| Formula | Symmetry | Case | Theory | Remark | Result |
|---|---|---|---|---|---|
| pristine (-111) facet of m-ZrO2 | - | C atom (in C4F4; bonded to 2 C and F) of reacted hexafluorobutadiene (split into C4F4 (on O and Zr) and 2 × F (on Zr)), coverage 0.75 × 10¹⁴ cm⁻² | PBEsol ΔSCF on r2SCAN+rVV10 geometries | its lab check passed, but had no case like this; other products may be lower | C 1s BE (vs. E_vac of the adsorbate-free surface, one-point calibration to experiment) 292.38 eV |
| clean RuAl(110) surface | - | C atom (in C10H9Ru; bonded to H, 2 C and Ru, and to Ru of the surface) of reacted RuCp2 (split into C10H9Ru (on Al and Ru) and H (on Ru)), coverage 1.00 × 10¹⁴ cm⁻² | r2SCAN+rVV10 | other products may be lower | bonded C–H distance 1.11 Å; C-C bond length (min) 1.43 Å; C-C bond length (max) 1.46 Å; bonded C–Ru distance 2.24 Å; C–Ru bond length to the surface 2.38 Å; height above the topmost non-hydrogen atom of the adsorbate-free surface 2.4 Å |
| 2H-WSe2 | P63/mmc | Sr on W's site | r2SCAN+rVV10 with HSE06 band edges | not converged with the cell's size | zero-phonon transition energy for hole capture by the q = -2 defect 1.04 eV; Franck–Condon shift for hole capture at charge -2 0.02 eV; emission bandwidth at 300 K for hole capture by a center of charge -2 0.08 eV |
| surface of amorphous InGaZnO4, initially clean, on which O atoms at an areal density of 6.0 nm⁻² have each been replaced with 2 Br | - | 1.16 nm² surface cell | r2SCAN+rVV10 | a rebuilt layer, which a real surface needn't reach; one patch of a glass that a learned potential made | vacuum level shift relative to the unmodified surface, referenced to the electrostatic potential deep in the slab 0.63 eV |
| cubic BP | - | Si_i, uncharged | PBEsol (partly with r2SCAN force constants) + T-matrix | not checked against measurements; from a small supercell, whose images affect the defect strongly | resonance frequency for phonon scattering 4.8 THz |
| clean Si(001)-(2×1) | - | reaction BH3(g) → BH2* + H* (dissociative adsorption; BH2 goes to the Ge atom and H to the Si atom) at the two atoms of one dimer (bare Si and bare Ge), 2.36 nm² surface cell | r2SCAN+rVV10 | other bonds change too | length of the newly formed B-Ge bond in the product 1.98 Å; length of the newly formed H-Si bond in the product 1.50 Å |
| gas-phase ion-pair formation e⁻ + HfCp2(OMe)2 → HfCp(OMe)2⁺ + Cp⁻ + e⁻ | - | - | r2SCAN-D4//ωB97X-D3(BJ) | not checked against measurements | 0 K thermochemical limit for the reaction 7.48 eV |
| gas-phase reaction Co(MeCp)(cod) + NH3 → Co(NH2)(cod) + MeCpH | - | cod: 1,5-cyclooctadiene | ωB97M-V//PBE0-D3(BJ) | not checked against measurements; the products need a change of spin; the barrier from the reactants' complex may be much higher | single-step enthalpy barrier at 298 K from separated reactants 209.3 kJ/mol; one-step Gibbs free energy barrier at 298 K and 1 bar relative to the separated reactants 250 kJ/mol; one-step Gibbs free energy barrier at 500 K and 1 bar relative to the separated reactants 279 kJ/mol; one-step Gibbs free energy barrier at 700 K and 1 bar relative to the separated reactants 308 kJ/mol |
| tetragonal (P42/nmc) Hf0.5Zr0.5O2 with Y on 6.25% of the cation sites and compensating vacancies on 1.56% of the O sites | - | clamped to the polar phase's (001) plane at +3% biaxial strain, in its own lowest orientation, one quasi-random Hf15Zr15Y2O63 cell | PBEsol | not checked against measurements; the tetragonal cell is distorted, and is tetragonal only on average | direction-averaged optical permittivity 5.04 |
| gaseous HfCl2(OPh) | - | name: dichloro(phenoxo)hafnium | ωB97M-V//ωB97X-D3(BJ) | not checked against measurements | adiabatic ionization potential 7.14 eV |
| GaMe3 adsorbed on Ge(100)-(2×1), with one H on each dimer atom | - | adsorbed without dissociation, 0.78/nm² | r2SCAN+rVV10 | at best metastable, as a reacted form is lower in r2SCAN+rVV10 | shortest Ga-H bond length between adsorbate and surface 2.05 Å; maximum change in Ga–C bond length upon adsorption 0.012 Å |
| dissociative electron attachment to gas-phase PCl2Br yielding PCl2⁻ + Br | - | - | B2GP-PLYP-D3(BJ)//ωB97X-D3(BJ) | not checked against measurements | 0 K thermochemical limit for the reaction 1.02 eV |
| aqueous reaction Si(OH)3-NH2 + F⁻ (Si–N cleavage, SiN_x cluster model) | - | 1 M etchant, 3 more waters treated explicitly, associative channel | ωB97M-V/SMD//B3LYP-D4 | this method missed its lab check; the change with temperature is unreliable; ωB97M-V's Si-N barriers are far below those from measured etch rates | Δ‡G at 80 °C (greatest increase from the reactants or any preceding local minimum) 58.7 kJ/mol; log10 of the per-bond transition state theory rate in s⁻¹ at 80 °C in 1 M etchant 4.2 |
| surface reaction C2(ad) → 2 C(ad) on the (Al,Co)-terminated CoAl(110) slab | - | - | rev-vdW-DF2 | not checked against measurements; the program warned about an electronic state | ΔE_rxn (species adsorbed separately) -0.15 eV |
| the reaction SiH2Cl2* → SiHCl2* + H* on Si-terminated CoSi2(111) precovered with 16.1 Si per nm² | - | 1.12 nm² cell | r2SCAN+rVV10//rev-vdW-DF2 | the same calculation in rev-vdW-DF2 missed its lab check on clean surfaces' barriers | activation barrier relative to the adsorbed reactant 0.57 eV; E_a of the reverse step, with the products adsorbed apart as the reference 1.60 eV; apparent activation barrier, referenced to the gas-phase reactant 0.23 eV |
| process e⁻ + SnCl2(NH2)2 → SnCl2(NH2)⁻ + NH2 (DEA, gas phase) | - | - | PBE0-D3(BJ)//ωB97X-D3(BJ) | not checked against measurements | 0 K thermochemical limit for the reaction -0.39 eV |
| gas-phase dissociative electron attachment e⁻ + Rh(allyl)(CO)3 → Rh(CO)3 + allyl⁻ | - | - | PBE0-D3(BJ)//ωB97X-D3(BJ) | not checked against measurements | 0 K thermochemical limit for the reaction 1.81 eV |
| uncovered (111) face of copper | - | O atom (in C8H8O2Ru; bonded to C; one of 2 alike) of reacted tricarbonyl(1,3-cyclohexadiene)ruthenium (split into C8H8O2Ru (on Cu) and CO (on Cu)), coverage 1.14 × 10¹⁴ cm⁻² | r2SCAN on r2SCAN+rVV10 geometries | other products may be lower | ground-state partial charge on O from Bader analysis -1.17 e; Q_Bader of O (final state, incl. core-hole charge) -0.75 e; ΔN_Bader of the adsorbate (core-hole state minus ground state, overestimates charge transfer) 0.79 |
| the aqueous oxidation of the Si-Ge bond of Si(GeH3)(OH)2-GeH3 (a cluster model of SiGe) by H2O2 | - | 3 further explicit waters, etchant at 1 mol/L, multistep oxidation | LC-ωPBE-D3(BJ)/SMD//B3LYP-D4 | this method missed its lab check; ωB97M-V's barriers for Ge and SiGe are far above those from measured etch rates | Δ‡G at 25 °C (greatest increase from the reactants or any preceding local minimum) 121.7 kJ/mol; log10 of the per-bond transition state theory rate in s⁻¹ at 25 °C in 1 M etchant -8.5 |
| single Ta atom on freestanding monolayer 1H-MoS2 with a top-and-bottom S pair both substituted by O | - | - | HSE06+rVV10 on r2SCAN+rVV10 geometries | the same calculation in r2SCAN+rVV10 missed its lab check | energy at the top of the pass-through barrier, relative to the atom far from the sheet -2.91 eV; energy relative to an adatom on the pristine sheet at the transition state for passing through 0.02 eV |
| missing O atom near the interface of amorphous Al2O3 with amorphous InGaZn4O7 | - | 5.2 Å into the amorphous Al2O3 from interface 1, total charge +2, reaction: H in the O vacancy + H on a nearby anion → the vacancy + H2 | HISS | one path at one site in one model; an end point may not be fully relaxed; may include a change elsewhere in the stack; more than one step, with one saddle converged; the path dips below its end; the products have a lower arrangement; not checked against measurements | back-reaction barrier, E_b,rev 0.29 eV |
| Si-H bond cleavage in SiH(GeH3)2-H (SiGe cluster model) by aqueous OH⁻ | - | 1 M etchant, 3 more waters treated explicitly, associative channel | PBE0-D3(BJ)/SMD//B3LYP-D4 | this method missed its lab check | Δ‡G at 25 °C (greatest increase from the reactants or any preceding local minimum) 70.4 kJ/mol; log10 of the per-bond transition state theory rate in s⁻¹ at 25 °C in 1 M etchant 0.5 |
| gaseous Hf(EtCp)(NMe2)2 | - | name: bis(dimethylamido)(ethylcyclopentadienyl)hafnium | B2GP-PLYP-D3(BJ)//ωB97X-D3(BJ) | not checked against measurements | vertical IP 5.27 eV; adiabatic ionization potential with rearrangement of the cation 4.81 eV |
| TiSi2 | Fddd, orthorhombic | Ag_Si, element-rich limits at μ_i = μ_i(pure element) or where a vacancy formation energy reaches zero, other compounds neglected | PBEsol on r2SCAN geometries | not checked against measurements | Ag impurity formation energy in the Ti-rich limit, referenced to bulk Ag 1.45 eV; Ag impurity formation energy in the Si-rich limit, referenced to bulk Ag 2.46 eV |